Computed values

Q: What does DFT (r2SCAN) give for titanium disilicide (Fddd) (C54 cell with b < a < c, [100] tension with full relaxation of lateral and shear stresses)?
A: The interatomic distance of the most elongated Ti-Si neighbor pair at 0% strain in tension is 2.778 Å, the interatomic distance of the most elongated Ti-Si neighbor pair at 1% strain in tension is 2.807 Å, the interatomic distance of the most elongated Ti-Si neighbor pair at 2.5% strain in tension is 2.851 Å, the interatomic distance of the most elongated Ti-Si neighbor pair at 5% strain in tension is 2.928 Å, the interatomic distance of the most elongated Ti-Si neighbor pair at 7.5% strain in tension is 3.009 Å and the interatomic distance of the most elongated Ti-Si neighbor pair at 8.8% strain in tension is 3.052 Å.